Computed values

Calculations on MgSe2 in Pnnm, No. 58 (fixed MgTe2 cell) with DFT (r2SCAN) yield a calculated energy band gap of 1.0 eV.

With r2SCAN+D3(BJ), we obtain for ordered KSe0.75S0.25 in P3m1, No. 156 a calculated energy band gap of 1.4 eV.

With HSE03+SOC, we obtain for Ru4C2SSe in P-6m2, No. 187 a calculated energy band gap of 0.0 eV.

With HISS, we obtain for ordered Sn0.5Ge0.5 in P3m1, No. 156 ((11-20)-plane biaxial strain: -0.75%) a calculated energy band gap of 0.4 eV.